Computed values

## orthorhombic Zn4PtNi3 [Pmmm, no. 47]
r2SCAN results
density ρ: 10.68 g cm⁻³
E_compound − E_competing phases: 15 meV per atom
cohesive energy of the solid: 3.53 eV per atom
DOS at the Fermi level: 0.27 per eV per atom

## hexagonal GaGeAsS [P-6m2, no. 187]
vdW-DF3-opt2 results
density ρ: 4.42 g cm⁻³
E_compound − E_competing phases: 32 meV per atom

## hexagonal Be2W2C3 [P6_3/mmc, no. 194]
r2SCAN results
density ρ: 11.46 g cm⁻³
E_compound − E_competing phases: 11 meV per atom
cohesive energy of the solid: 6.84 eV per atom
DOS at the Fermi level: 0.07 per eV per atom

## LaTiN2 [Pnma]
r2SCAN results
density ρ: 6.53 g cm⁻³
E_compound − E_competing phases: 51 meV per atom
cohesive energy of the solid: 6.23 eV per atom
DOS at the Fermi level: 0.41 per eV per atom